DFT results

CsNaN4 in #141 by r2SCAN -> ⟨q_Bader⟩(Cs) 0.77 e, ⟨q_Bader⟩(Na) 0.91 e, ⟨q_Bader⟩(N) -0.42 e
MgIrPt2 in #65 by r2SCAN -> ⟨q_Bader⟩(Mg) 1.63 e, ⟨q_Bader⟩(Ir) -0.20 e, ⟨q_Bader⟩(Pt) -0.72 e
Y3CuAl4 in Pmmn by r2SCAN -> ⟨q_Bader⟩(Y) 1.50 e, ⟨q_Bader⟩(Cu) -2.03 e, ⟨q_Bader⟩(Al) -0.61 e
ScRhSb in #62 by r2SCAN -> ⟨q_Bader⟩(Sc) 1.59 e, ⟨q_Bader⟩(Rh) -1.17 e, ⟨q_Bader⟩(Sb) -0.42 e
NdMgNi4H4 in Pmn21 by r2SCAN -> ⟨q_Bader⟩(Nd) 1.57 e, ⟨q_Bader⟩(Mg) 1.58 e, ⟨q_Bader⟩(Ni) -0.32 e, ⟨q_Bader⟩(H) -0.47 e
Zr2Co3Si in #194 by r2SCAN -> ⟨q_Bader⟩(Zr) 1.45 e, ⟨q_Bader⟩(Co) -0.82 e, ⟨q_Bader⟩(Si) -0.44 e
Co2Pd in #62 by r2SCAN -> ⟨q_Bader⟩(Co) 0.24 e, ⟨q_Bader⟩(Pd) -0.48 e
YNi2Sb in #194 by r2SCAN -> ⟨q_Bader⟩(Y) 1.69 e, ⟨q_Bader⟩(Ni) -0.63 e, ⟨q_Bader⟩(Sb) -0.43 e
LaRhGa3 in #63 by r2SCAN -> ⟨q_Bader⟩(La) 1.54 e, ⟨q_Bader⟩(Rh) -1.03 e, ⟨q_Bader⟩(Ga) -0.17 e
CaPd2P in Pnma by r2SCAN -> ⟨q_Bader⟩(Ca) 1.40 e, ⟨q_Bader⟩(Pd) -0.41 e, ⟨q_Bader⟩(P) -0.57 e
SrFeO2Br in #12 by r2SCAN+U -> ⟨q_Bader⟩(Sr) 1.61 e, ⟨q_Bader⟩(Fe) 1.85 e, ⟨q_Bader⟩(O) -1.32 e, ⟨q_Bader⟩(Br) -0.80 e
La2MgGa7 in #115 by r2SCAN -> ⟨q_Bader⟩(La) 1.42 e, ⟨q_Bader⟩(Mg) 1.49 e, ⟨q_Bader⟩(Ga) -0.62 e
YBi2O4I in #123 by r2SCAN -> ⟨q_Bader⟩(Y) 2.29 e, ⟨q_Bader⟩(Bi) 1.83 e, ⟨q_Bader⟩(O) -1.32 e, ⟨q_Bader⟩(I) -0.65 e
Rb3AuF8 in #186 by r2SCAN -> ⟨q_Bader⟩(Rb) 0.91 e, ⟨q_Bader⟩(Au) 2.19 e, ⟨q_Bader⟩(F) -0.61 e
double perovskite cesium sodium bismuth chloride by r2SCAN+rVV10 -> ⟨q_Bader⟩(Cs) 0.89 e, ⟨q_Bader⟩(Na) 0.88 e, ⟨q_Bader⟩(Bi) 1.77 e, ⟨q_Bader⟩(Cl) -0.74 e
Na3Y3NpSe8 in #166 by r2SCAN+rVV10 -> ⟨q_Bader⟩(Na) 0.86 e, ⟨q_Bader⟩(Y) 1.97 e, ⟨q_Bader⟩(Np) 1.90 e, ⟨q_Bader⟩(Se) -1.30 e
Y2ZrRu3 in #65 by r2SCAN -> ⟨q_Bader⟩(Y) 1.51 e, ⟨q_Bader⟩(Zr) 1.51 e, ⟨q_Bader⟩(Ru) -1.51 e
CaGaO(BO3) in Ccc2 by r2SCAN -> ⟨q_Bader⟩(Ca) 1.65 e, ⟨q_Bader⟩(Ga) 1.95 e, ⟨q_Bader⟩(B) 2.41 e, ⟨q_Bader⟩(O) -1.50 e
KB3H8 in P21/m by r2SCAN -> ⟨q_Bader⟩(K) 0.88 e, ⟨q_Bader⟩(B) 1.37 e, ⟨q_Bader⟩(H) -0.63 e
Rh2VAl in #123 by r2SCAN -> ⟨q_Bader⟩(Rh) -1.60 e, ⟨q_Bader⟩(V) 1.14 e, ⟨q_Bader⟩(Al) 2.06 e
FeNi3 in #47 by r2SCAN -> ⟨q_Bader⟩(Fe) 0.42 e, ⟨q_Bader⟩(Ni) -0.14 e
LiMgGa4 in #187 by r2SCAN -> ⟨q_Bader⟩(Li) 0.88 e, ⟨q_Bader⟩(Mg) 1.59 e, ⟨q_Bader⟩(Ga) -0.62 e
Cu3Au2Ge in #65 by r2SCAN -> ⟨q_Bader⟩(Cu) 0.26 e, ⟨q_Bader⟩(Au) -0.42 e, ⟨q_Bader⟩(Ge) 0.04 e
LaNp4O12 in #2 by r2SCAN+U -> ⟨q_Bader⟩(La) 2.19 e, ⟨q_Bader⟩(Np) 2.78 e, ⟨q_Bader⟩(O) -1.11 e
Ce5SmN6 in #12 by r2SCAN -> ⟨q_Bader⟩(Ce) 1.77 e, ⟨q_Bader⟩(Sm) 1.75 e, ⟨q_Bader⟩(N) -1.77 e
AgAu8Ga2 in #12 by r2SCAN -> ⟨q_Bader⟩(Ag) 0.28 e, ⟨q_Bader⟩(Au) -0.23 e, ⟨q_Bader⟩(Ga) 0.76 e
Pt4AgZn8 in #25 by r2SCAN -> ⟨q_Bader⟩(Pt) -0.85 e, ⟨q_Bader⟩(Ag) -0.06 e, ⟨q_Bader⟩(Zn) 0.43 e
FeTaMoO6 in P42nm by r2SCAN+U -> ⟨q_Bader⟩(Fe) 1.54 e, ⟨q_Bader⟩(Ta) 3.04 e, ⟨q_Bader⟩(Mo) 2.70 e, ⟨q_Bader⟩(O) -1.21 e
Hf2Mn3Al in P63/mmc by r2SCAN -> ⟨q_Bader⟩(Hf) 1.11 e, ⟨q_Bader⟩(Mn) -0.76 e, ⟨q_Bader⟩(Al) 0.05 e
Nb2NiCu in #123 by r2SCAN -> ⟨q_Bader⟩(Nb) 0.71 e, ⟨q_Bader⟩(Ni) -0.76 e, ⟨q_Bader⟩(Cu) -0.66 e
TlCaIO6 in P-31c by r2SCAN -> ⟨q_Bader⟩(Tl) 1.69 e, ⟨q_Bader⟩(Ca) 1.69 e, ⟨q_Bader⟩(I) 3.63 e, ⟨q_Bader⟩(O) -1.17 e
Se2F in #1 by r2SCAN+rVV10 -> ⟨q_Bader⟩(Se) 0.34 e, ⟨q_Bader⟩(F) -0.69 e